DFT results

GGA-PBEsol gives SnNaP [P3m1] a ΔHf of -0.31 eV/atom. PET-OMAD-S (machine-learned potential) predicts that B₅N₃As₂ [Imm2] has a ΔHf of -0.32 eV/atom. SCAN+rVV10 gives GaIr₃Sc₂ [R-3m] (remark: doubtful: it includes the strain energy of another functional's geometry) a ΔHf of -0.97 eV/atom. r2SCAN meta-GGA gives NbSi₃CGe₃ [Pmm2] a ΔHf of 0.23 eV/atom. PET-MAD-S 1.6 (machine-learned potential) gives In₂ZnGeN₄ [Pm] a ΔHf of -0.14 eV/atom. AM05 predicts that ZnIn3SbTe4 [P1] (remark: doubtful: it includes the strain energy of another functional's geometry) has a ΔHf of -0.28 eV/atom. vdW-DF2 gives ordered Sr₀.₅Ca₀.₅SnTe₂ [P2/m] a ΔHf of -1.02 eV/atom. r²SCAN+D3(BJ) gives ScMg₄Sr [F-43m] a ΔHf of 0.00 eV/atom. HSE06 hybrid DFT predicts that Be₄HgSe₂Te₃ [R3m] has a ΔHf of -0.47 eV/atom. PET-OMAD-S (machine-learned potential) gives Au₂AgAsS₄ [I-42m] a ΔHf of 0.05 eV/atom. rSCAN gives half-Heusler CuMgSb a ΔHf of -0.33 eV/atom. DFT-LDA gives ZnPtLa [P-6m2] a ΔHf of -0.82 eV/atom.